Computed values

Within PBEsol, cubic La-Ru compound LaRu2 [#227] (in the LaAl2 lattice) is found to have an electronic DOS in a window of about ±0.2 eV centered on the Fermi energy of 1.675 states/eV per atom. Within PBEsol, hcp Y [#194] is found to have an electronic DOS in a window of about ±0.2 eV centered on the Fermi energy of 1.944 states/eV per atom, a Fermi-surface average of v_F of 2.651 10⁵ m/s, an isotropically averaged Drude plasma energy of 4.149 eV, a free-carrier plasma energy in the ab plane of 3.490 eV, an intraband plasma energy for polarisation parallel to the c axis of 5.222 eV and a product of resistivity and electron mean free path, averaged over directions of 9.837 10⁻¹⁶ Ω m². TiMoSi [I41md] was studied in PBE (remark: doubtful), where its electronic DOS in a window of about ±0.2 eV centered on the Fermi energy equals 0.664 states/eV per atom. Within PBEsol, cubic Li-Rh-Al compound Li2RhAl [#216] is found to have an electronic DOS in a window of about ±0.2 eV centered on the Fermi energy of 0.328 states/eV per atom, a Fermi-surface average of v_F of 7.862 10⁵ m/s, a G_VRH of 40.27 GPa, a modulus of elasticity (Hill average) of 104.9 GPa, a C11 of 117.2 GPa and a C12 of 73.83 GPa. Within r2SCAN+rVV10, L12 In3Sc (remark: doubtful) is found to have an electronic DOS in a window of about ±0.2 eV centered on the Fermi energy of 0.479 states/eV per atom and a Fermi-surface average of v_F of 6.043 10⁵ m/s. Within LDA, orthorhombic Nb-Ir compound NbIr [#51] (in the WIr lattice) is found to have an electronic DOS in a window of about ±0.2 eV centered on the Fermi energy of 0.891 states/eV per atom. Within PW91, hexagonal niobium silicide NbSi2 [#181] (in the CrSi2 lattice) is found to have an electronic DOS in a window of about ±0.2 eV centered on the Fermi energy of 0.369 states/eV per atom. Within r2SCAN, L12 Pd3Sc [#221] is found to have an electronic DOS in a window of about ±0.2 eV centered on the Fermi energy of 0.552 states/eV per atom, a Fermi-surface average of v_F of 4.219 10⁵ m/s, an isotropically averaged Drude plasma energy of 4.896 eV and a product of resistivity and electron mean free path, averaged over directions of 11.87 10⁻¹⁶ Ω m².